Simulation summary

According to DFT (PBEsol), wurtzite-type AlN with magnesium substituted on 8.33% and hafnium on 8.33% of the cation sites ((0001) film, -3% biaxial strain, one Al₄₀Mg₄Hf₄N₄₈ SQS) (remark: the same calculation in r2SCAN+rVV10 missed its lab check) has an in-plane optical dielectric constant (perpendicular to c) of 4.86 and an electronic dielectric constant along [0001] of 5.19.
According to hybrid DFT (HSE06), wurtzite AlN doped with In (8.33% of all cation sites), with the dopants restricted to alternating c-planes (no external stress, supercell composition Al₄₄In₄N₄₈) (remark: the same calculation in r2SCAN+rVV10 missed its lab check) has an in-plane optical dielectric constant (perpendicular to c) of 4.30 and an electronic dielectric constant along [0001] of 4.48.